excess Ba atom dissolved in porous OSG (SiCOH) at two methyl groups per three Si, charge: +2, configurational average over supercells
functional: r2SCAN meta-GGA
remark: the glass is a bond-switching model
Bader atomic charge of Ba at the TS of the hop: 1.75 e
transition-state total magnetic moment for migration: 0.0 μB
distance from Ba to its nearest atom at the transition state of migration: 2.61 Å
host strain energy at the saddle point of the hop: 1.22 eV

baddeleyite-type HfO2, nearest-neighbor Ba(Hf)–F(O) pair, charge -3, on the O site with 3 Hf at 2.04 to 2.14 Å, atom: Ba with 8 O at 2.37 to 3.33 Å and 1 F at 2.51 Å, part of the defect
functional: r2SCAN meta-GGA
QTAIM atomic charge of Ba in the ground state: 1.49 e